1. PaNiRh2 (space group No. 123): r2SCAN meta-GGA wavelength (dip in reflectance) 740 nm, reflectance (dip in reflectance) 46 %
2. Mg4IrPdSi2 (space group No. 187): r2SCAN meta-GGA wavelength (dip in reflectance) 720 nm, reflectance (dip in reflectance) 45 %
3. Pt12Zn3Ge (space group No. 123): r2SCAN meta-GGA wavelength (dip in reflectance) 750 nm, reflectance (dip in reflectance) 57 %
4. Pd4Al3Ge (space group No. 146): r2SCAN meta-GGA wavelength (dip in reflectance) 470 nm, reflectance (dip in reflectance) 46 %
5. Ti5Ta5Mo2 (space group No. 12): r2SCAN meta-GGA wavelength (dip in reflectance) 500 nm, reflectance (dip in reflectance) 47 %
6. Zn7Ga (space group Fm-3m): r2SCAN meta-GGA wavelength (dip in reflectance) 440 nm, reflectance (dip in reflectance) 71 %
7. Sr2Cu4GeAs3 (space group No. 115): r2SCAN meta-GGA wavelength (dip in reflectance) 520 nm, reflectance (dip in reflectance) 31 %
8. Ba3Zn2In3 (space group No. 63): r2SCAN meta-GGA wavelength (dip in reflectance) 580 nm, reflectance (dip in reflectance) 44 %